Computed values

Within GGA-PBEsol, Nb4Mn4Ru4Al3Ga [P-43m] is found to have a volumetric mass density of 8.655 g/cc, a mean NN distance of 2.609 Å, a lattice constant a of 6.036 Å, an average distance d<sub>avg</sub> from Ga to the 8 nearest atoms of 2.620 Å and an average distance d<sub>avg</sub> from Al to the 8 nearest atoms of 2.612 Å.
monoclinic Ag<sub>2</sub>Cd<sub>3</sub>HgAl<sub>2</sub>S<sub>8</sub> [Pm] was studied in HSE, where its volumetric mass density equals 4.664 g/cc, its mean NN distance equals 2.377 Å, its lattice constant a equals 7.167 Å, its lattice parameter b equals 7.899 Å, its cell parameter along the c axis equals 7.243 Å and its lattice parameter β (conventional cell) equals 112.5 deg.
Within GGA-PBEsol, triclinic RbLiH<sub>2</sub>BrCl<sub>3</sub> [P1] is found to have a volumetric mass density of 2.486 g/cc, a mean NN distance of 1.896 Å, a lattice constant a of 5.754 Å, a lattice parameter b of 6.358 Å, a cell parameter along the c axis of 6.375 Å and an average nearest-neighbor distance for chlorine atoms of 1.539 Å.
trigonal Zn<sub>6</sub>Te<sub>5</sub>S [P31m] was studied in HSE, where its volumetric mass density equals 5.387 g/cc, its mean NN distance equals 2.531 Å, its lattice constant a equals 7.360 Å, its cell parameter along the c axis equals 6.981 Å, its average distance d<sub>avg</sub> from Te to the 4 nearest atoms equals 2.656 Å and its average distance d<sub>avg</sub> from S to the 4 nearest atoms equals 2.387 Å.
Within rev-vdW-DF2, monoclinic Ti<sub>2</sub>Br<sub>3</sub>ClI<sub>2</sub> [Pm] is found to have a volumetric mass density of 4.332 g/cc, a mean NN distance of 2.558 Å, a lattice constant a of 6.592 Å, a lattice parameter b of 6.020 Å, a cell parameter along the c axis of 6.737 Å and a lattice parameter β (conventional cell) of 116.4 deg.
Within GGA-PBEsol, monoclinic Cu<sub>2</sub>SnTe<sub>3</sub> [Cc] is found to have a volumetric mass density of 6.228 g/cc, a mean NN distance of 2.581 Å, a lattice constant a of 7.433 Å, a lattice parameter b of 12.85 Å, a cell parameter along the c axis of 7.447 Å and a lattice parameter β (conventional cell) of 109.5 deg. In the lab, Cu2SnTe3 (cubic, F-43m) shows a density of 6.29 g/cm³ (X-ray density, X-ray diffraction).
Within GGA-PBEsol, trigonal CsLiTeBr<sub>6</sub> [P312] is found to have a volumetric mass density of 3.632 g/cc, a mean NN distance of 2.804 Å, a lattice constant a of 6.963 Å, a cell parameter along the c axis of 8.134 Å and an average distance d<sub>avg</sub> from Br to the 2 nearest atoms of 2.708 Å.
orthorhombic Ge<sub>3</sub>SeS<sub>2</sub> [Ima2] was studied in r2SCAN+rVV10, where its volumetric mass density equals 4.516 g/cc, its mean NN distance equals 2.427 Å, its lattice constant a equals 7.293 Å, its lattice parameter b equals 8.909 Å, its cell parameter along the c axis equals 8.171 Å and its average distance d<sub>avg</sub> from S to the 3 nearest atoms equals 2.468 Å.